When MoSeS (P-6m2) is calculated with r2SCAN+rVV10, the root-mean-square displacement of Mo along one axis at 0 K is 0.032 Å, the root-mean-square displacement of Se along one axis at 0 K is 0.037 Å and the root-mean-square displacement of S along one axis at 0 K is 0.045 Å.